With r²SCAN+rVV10, we obtain for the etch step (*Ge)SiH3 + H2O(g) → *GeH + SiH3(OH)(g) (H2O breaking the last Si-Ge back bond) on H-covered Ge(111) with one adatom bound to each topmost Ge (lateral cell size: 1.25 nm²) a length of the new Ge-H bond in the product of 1.54 Å.